formula, space group, functional, highest phonon frequency at q = 0 for the cell used in the calculation [cm^-1]
Ca2Bi2AlBO8, Cm, DFT (r2SCAN), 1221